DFT results

compound  space group  system  method  maximum PF/τ at 300 K [×10¹⁰ W/(m K² s)]  maximum PF/τ at 600 K [×10¹⁰ W/(m K² s)]  maximum PF/τ at 900 K [×10¹⁰ W/(m K² s)]
Bi4SiSe7  P-3m1  holes  HSE06+SOC  16  26  26